Computed values

DFT-r2SCAN run on a-InGaZnO4 (low density, 5.24 g/cc), O atom (bonded to 1 In and 3 Zn; to 2 In and 2 Zn without the defect; 2.57 Å from the defect) at an O vacancy (charge 0; the missing O was bonded to 1 Ga and 2 Zn; nearest metals Ga at 1.4 Å, Zn at 1.6 Å, Zn at 2.4 Å, Zn at 3.2 Å and In at 3.5 Å) (remark: not checked against measurements; a learned potential made the glass; with the core hole its sign may differ) finished: ΔEB(O 1s, initial state) with respect to the pristine-film O average = 0.16 eV, initial-state contribution to the O 1s binding energy shift, referenced to the same atom with no defect present = 0.29 eV